r2SCAN+rVV10 predicts that CsTb2Ag3Se5 (space group Cmcm, no. 63) has a nearest neighbours (Ag–Se) of 2.61 Å, a nearest neighbours (Tb–Se) of 2.85 Å and a nearest neighbours (Cs–Se) of 3.56 Å. r2SCAN+U+rVV10 predicts that RbHgFe2Br8 (space group P-1, no. 2) has a nearest neighbours (Fe–Br) of 2.34 Å, a nearest neighbours (Hg–Br) of 2.59 Å and a nearest neighbours (Rb–Br) of 3.43 Å. DFT-r2SCAN gives K3Na(NO3)2 (space group P-3m1, no. 164) a nearest neighbours (N–O) of 1.33 Å, a nearest neighbours (Na–O) of 2.39 Å and a nearest neighbours (K–O) of 2.72 Å. r2SCAN+rVV10 gives KSbI4 (space group C2/m, no. 12) a nearest neighbours (Sb–I) of 3.01 Å and a nearest neighbours (K–I) of 3.46 Å. DFT-r2SCAN gives Nb4InC2Bi (space group P-6m2, no. 187) a nearest neighbours (Nb–C) of 2.21 Å, a nearest neighbours (Nb–Bi) of 3.01 Å and a nearest neighbours (Nb–In) of 3.03 Å. DFT-r2SCAN predicts that AmCu2 (space group P6/mmm) has a nearest neighbours (Cu–Cu) of 2.43 Å and a nearest neighbours (Am–Cu) of 3.08 Å. r2SCAN+rVV10 gives SrIBr (space group C2/m, no. 12) a nearest neighbours (Sr–Br) of 3.05 Å and a nearest neighbours (Sr–I) of 3.28 Å. r2SCAN+rVV10 gives Sr4As2N (space group I4/mmm, no. 139) a nearest neighbours (Sr–N) of 2.45 Å and a nearest neighbours (Sr–As) of 3.13 Å. DFT-r2SCAN gives GaAmO3 (space group P6_3/mmc, no. 194) a nearest neighbours (Ga–O) of 1.84 Å and a nearest neighbours (Am–O) of 2.35 Å. DFT-r2SCAN predicts that LaNpO2Cl2 (space group P4mm, no. 99) has a nearest neighbours (Np–O) of 2.36 Å, a nearest neighbours (La–O) of 2.38 Å and a nearest neighbours (Np–Cl) of 3.13 Å. DFT-r2SCAN gives RaThN2 (space group P63/mmc) a nearest neighbours (Th–N) of 2.52 Å and a nearest neighbours (Ra–N) of 2.99 Å. r2SCAN+rVV10 predicts that C12H22N4O2 (space group Fdd2, no. 43) has a nearest neighbours (H–N) of 1.03 Å, a nearest neighbours (C–H) of 1.09 Å, a nearest neighbours (C–O) of 1.24 Å and a nearest neighbours (C–N) of 1.31 Å. r2SCAN+U gives LiCeIn2Br6 (space group P2_1/c, no. 14) a nearest neighbours (Li–Br) of 2.75 Å, a nearest neighbours (Ce–Br) of 2.91 Å and a nearest neighbours (In–Br) of 3.28 Å. DFT-r2SCAN gives Co8Ir (space group I4/mmm, no. 139) a nearest neighbours (Co–Co) of 2.46 Å and a nearest neighbours (Co–Ir) of 2.55 Å. DFT-r2SCAN predicts that Ca2NiRh3Si4 (space group P-4m2, no. 115) has a nearest neighbours (Ni–Si) of 2.37 Å, a nearest neighbours (Rh–Si) of 2.37 Å and a nearest neighbours (Ca–Rh) of 3.10 Å. DFT-r2SCAN gives CeCuSb2 (space group P4/nmm, no. 129) a nearest neighbours (Cu–Sb) of 2.66 Å, a nearest neighbours (Sb–Sb) of 3.08 Å and a nearest neighbours (Ce–Sb) of 3.25 Å. DFT-r2SCAN predicts that La4RhSb (space group C2/c, no. 15) has a nearest neighbours (La–Rh) of 2.79 Å, a nearest neighbours (La–Sb) of 3.33 Å and a nearest neighbours (La–La) of 3.34 Å. DFT-r2SCAN predicts that VPt9Ga2 (space group P4/mmm, no. 123) has a nearest neighbours (Pt–Pt) of 2.73 Å, a nearest neighbours (V–Pt) of 2.73 Å and a nearest neighbours (Pt–Ga) of 2.74 Å. DFT-r2SCAN gives RhPt2Cu8 (space group C2/m, no. 12) a nearest neighbours (Cu–Cu) of 2.49 Å, a nearest neighbours (Rh–Cu) of 2.54 Å and a nearest neighbours (Pt–Cu) of 2.56 Å. DFT-r2SCAN gives Tb2Ni5C3 (space group P4/mbm, no. 127) a nearest neighbours (C–C) of 1.36 Å, a nearest neighbours (Ni–C) of 1.84 Å and a nearest neighbours (Tb–C) of 2.72 Å. DFT-r2SCAN predicts that Y2Al3Sn4 (space group Cmce, no. 64) has a nearest neighbours (Al–Sn) of 2.73 Å and a nearest neighbours (Y–Sn) of 3.25 Å. DFT-r2SCAN predicts that NaCm3SiS7 (space group P6_3, no. 173) has a nearest neighbours (Si–S) of 2.10 Å, a nearest neighbours (Na–S) of 2.71 Å and a nearest neighbours (Cm–S) of 2.84 Å. r2SCAN+U gives CoFe5(PO4)6 (space group R3, no. 146) a nearest neighbours (P–O) of 1.51 Å, a nearest neighbours (Co–O) of 1.89 Å and a nearest neighbours (Fe–O) of 1.90 Å. r2SCAN+rVV10 gives CsTl2OsCl8 (space group P2/m) a nearest neighbours (Os–Cl) of 2.30 Å, a nearest neighbours (Tl–Cl) of 2.90 Å and a nearest neighbours (Cs–Cl) of 3.48 Å. DFT-r2SCAN predicts that SrPdP2 (space group Cmcm) has a nearest neighbours (P–P) of 2.42 Å, a nearest neighbours (Pd–P) of 2.43 Å and a nearest neighbours (Sr–P) of 3.15 Å. DFT-r2SCAN predicts that CdPa2O6 (space group Immm, no. 71) has a nearest neighbours (Pa–O) of 2.23 Å and a nearest neighbours (Cd–O) of 2.40 Å. DFT-r2SCAN gives CaCu5P2 (space group Immm) a nearest neighbours (Cu–P) of 2.26 Å and a nearest neighbours (Ca–P) of 2.91 Å. r2SCAN+U+rVV10 gives Cu2RhBr6 (space group C2/m) a nearest neighbours (Cu–Br) of 2.49 Å and a nearest neighbours (Rh–Br) of 2.49 Å. r2SCAN+rVV10 gives C8H24Br2N4 (space group P2_1/c, no. 14) a nearest neighbours (H–N) of 1.02 Å, a nearest neighbours (C–H) of 1.09 Å and a nearest neighbours (H–Br) of 2.30 Å. DFT-r2SCAN gives Y2Sc2Ga2O (space group I4/mmm, no. 139) a nearest neighbours (Sc–O) of 2.15 Å, a nearest neighbours (Y–O) of 2.59 Å and a nearest neighbours (Sc–Ga) of 2.94 Å. DFT-r2SCAN predicts that Sc4Au3Ga (space group R-3m, no. 166) has a nearest neighbours (Sc–Au) of 2.83 Å and a nearest neighbours (Sc–Ga) of 2.94 Å. DFT-r2SCAN predicts that Sc3SiN (space group Pm-3m, no. 221) has a nearest neighbours (Sc–N) of 2.17 Å and a nearest neighbours (Sc–Si) of 3.06 Å.